First-principles data

We ran GGA-PBEsol on the (100) face of monoclinic TeSe [C2] (film thickness 16.5 Å) and found that its ionization potential (IP) is 5.35 eV.
When the (11-20) surface of Cd2SSe [R3m] (4.2 Å film) is calculated with PBE+D4, the ionization potential (IP) is 5.79 eV.
When the (11-20) surface of LiNbS3 [R-3] (6.1 Å film) is calculated with HSE06@PBE, the ionization potential (IP) is 6.96 eV.
We ran GGA-PBE on the (010) surface of NaAgCo2O4 [C2/m] (5.7 Å film) (remark: doubtful: the cell isn't fully relaxed) and found that its ionization potential (IP) is 3.50 eV.
When the (100) face of orthorhombic Ga<sub>3</sub>NAs<sub>2</sub> [Imm2] (film thickness 3.8 Å) is calculated with LDA, the ionization potential (IP) is 5.54 eV.
When the (010) face of monoclinic SnGe<sub>4</sub>Se<sub>2</sub>Te<sub>3</sub> [Cm] (film thickness 8.2 Å) is calculated with HSE06@PBE, the ionization potential (IP) is 4.82 eV.
When the (11-20) surface of CdZnSe2 [R3m] (8.3 Å film) is calculated with HSE06@PBE, the ionization potential (IP) is 6.32 eV.
When the (11-20) face of trigonal ZnSiP<sub>2</sub> [P3m1] (film thickness 9.5 Å) is calculated with GGA-PBE, the ionization potential (IP) is 4.93 eV.